crystal & system & method & remark & potential step ΔV under a vertical field of -2 V/nm [mV] & potential step ΔV under a vertical field of -1 V/nm [mV] & potential step ΔV under a vertical field of -0.4 V/nm [mV] & potential step ΔV under a vertical field of 0 V/nm [mV] & potential step ΔV under a vertical field of 0.4 V/nm [mV] & potential step ΔV under a vertical field of 1 V/nm [mV] \\
\hline
AbA-BcB-AbA-stacked 3-layer WSe₂ & stacking listed bottom to top, anions in uppercase, under an out-of-plane electric field D/ε0, positive pointing up, fixed atomic positions, step = top minus bottom vacuum potential, excluding the drop of the applied field itself & LDA & not checked against measurements & -3372.2 & -1686.3 & -674.6 & 0.0 & 674.6 & 1686.3 \\